Ge(111):H, reaction SnCl2(g) + H* → SnHCl2* (insertion in a surface bond) at a surface Ge atom, slab model with a 1.25 nm² lateral cell by HSE06-D3(BJ)//r2SCAN+rVV10 with a ωB97M-V cluster correction (remark: not checked against measurements) -> adsorption energy before reaction (negative if bound) -0.59 eV, reaction energy (from the separated reactants to the product) -0.76 eV
α-cristobalite SiO₂(101) with a single-silanol surface concentration of 4.9 × 10¹⁴ cm⁻², reaction O-SiH3* + iPrOH → O-SiH2(OiPr)* + H2 (co-reactant's ligand exchange; following O-H* + SiH3(NiPr2) → O-SiH3* + HNiPr2; the grafted Si is bonded to one O of the surface), simulation box cross-sectional area: 1.63 nm2 by HSE06-D3(BJ)//r2SCAN+rVV10 (remark: not checked against measurements) -> adsorption energy before reaction (negative if bound) -0.89 eV, reaction energy (from the separated reactants to the separated products) -1.31 eV, reaction energy (from the separated reactants to the adsorbed products, before desorption) -1.38 eV, desorption energy of the gaseous product 0.07 eV
Si₀.₅Ge₀.₅(100)-(2×1), with one Cl on each dimer atom, etch step Cl2(g) → Cl (held as an anion, near the surface but with no covalent bond to it) + Cl (on the site's own Ge and its neighbour Si), with the surface's Ge-Si (the named bond) parted (the first reaction of Cl2 near the Ge-Si dimer bond of (*Si)2(*SiCl)GeCl), near the site: one Si atom starts bonded to Cl at 2.04, Ge at 2.38, Ge at 2.39, Ge at 2.46 Å, 1.22 nm² cell by RPBE//r2SCAN+rVV10 (remark: not checked against measurements; one random arrangement of the alloy) -> adsorption energy before reaction (negative if bound) 0.12 eV, reaction energy (from the separated reactants to the product) 0.72 eV
α-AlF₃(011̄2) plus one AlF₃ unit, ligand transfer F* + BCl3 → Cl* + BFCl2, which hands Cl to the added Al atom (originally bonded to 5 F; already with 1 Cl in place of as many F), periodic surface cell, 1.92 nm² in area by r2SCAN+rVV10 (remark: not checked against measurements) -> adsorption energy before reaction (negative if bound) -1.11 eV, reaction energy (from the separated reactants to the separated products) -0.04 eV, reaction energy (from the separated reactants to the adsorbed products, before desorption) -0.72 eV, desorption energy of the gaseous product 0.68 eV
Si(100)-(2×1):H with one H per dimer atom, etch step H2O2(g) → H2O (near the surface, with no covalent bond to it) + O (on the site's neighbour Si and a further Si), with the surface's Si-Si parted (the first reaction of H2O2 near the Si-Si back bond of (*Si)2(*SiH)SiH; biaxially strained by +2%), simulation box with 1.23 nm² in-plane area by RPBE//r2SCAN+rVV10 (remark: not checked against measurements) -> adsorption energy before reaction (negative if bound) 0.11 eV, reaction energy (from the separated reactants to the product) -4.15 eV
hydroxylated α-Al₂O₃(0001) with 15.3 bridging OH per nm², reaction O-H* + LaCp3 → O-La(C5H5)2* + CpH (first ligand exchange), simulation box cross-sectional area: 1.37 nm2 by RPBE//r2SCAN+rVV10 (remark: not checked against measurements; a ligand has slipped in that state) -> adsorption energy before reaction (negative if bound) 1.00 eV
β-Si₃N₄(0001) with NH₂ and NH coverages of 6.0 and 6.0 nm⁻², etch step (*N)2Si(OH)2 + HF(g) → (*N)SiF(OH)2 + *NH (HF breaking the Si-N back bond; once the site has reacted with 1 H2O; the site also has a dative bond to *NH2), simulation box with 1.50 nm² in-plane area by HSE06-D3(BJ)//r2SCAN+rVV10 with a ωB97M-V cluster correction (remark: not checked against measurements) -> adsorption energy before reaction (negative if bound) -0.76 eV
otherwise uncovered (101̄0) surface of GaN, reaction SiH4(g) + NH2* → NH(SiH3)* + H2(g) (exchange with a surface group; the molecule's Si atom gives one of its own H atoms to the leaving group, and takes the surface's) at a surface Ga atom, H* on an N next to the site, 1.32 nm² cell by ωB97M-V//r2SCAN+rVV10 (remark: not checked against measurements; the reference surface relaxed to a lower form; the surface rearranged as it relaxed) -> adsorption energy before reaction (negative if bound) -0.50 eV
hexagonal wurtzite ZnO(0001) surface hydroxylated with 5.6 bridge-bonded OH per nm², reaction O-InEt2* + H2O → O-InEt(OH)* + C2H6 (co-reactant's ligand exchange; following O-H* + InEt3 → O-InEt2* + C2H6; the grafted In is bonded to one O and one OH of the surface), slab model with a 1.08 nm² lateral cell by HSE06-D3(BJ)//r2SCAN+rVV10 (remark: not checked against measurements; the polar slab has an unscreened field) -> adsorption energy before reaction (negative if bound) -1.41 eV, reaction energy (from the separated reactants to the separated products) -0.91 eV, reaction energy (from the separated reactants to the separated products, at the best site found) -1.01 eV, reaction energy (from the separated reactants to the adsorbed products, before desorption) -1.27 eV, desorption energy of the gaseous product 0.36 eV
H-passivated InN(0001̄), reaction SiH4(g) + H* → SiH3* + H2(g) (exchange with a surface group; the molecule's H atom bonds to the surface group's H atom, and the rest of the molecule stays on the surface) at a surface N atom, 0.75 ML H coverage, 1.30 nm² surface cell by RPBE//r2SCAN+rVV10 (remark: not checked against measurements) -> adsorption energy before reaction (negative if bound) 0.24 eV, reaction energy (from the separated reactants to the separated products) 0.07 eV, reaction energy (from the separated reactants to the adsorbed products, before desorption) 0.08 eV, desorption energy of the gaseous product -0.01 eV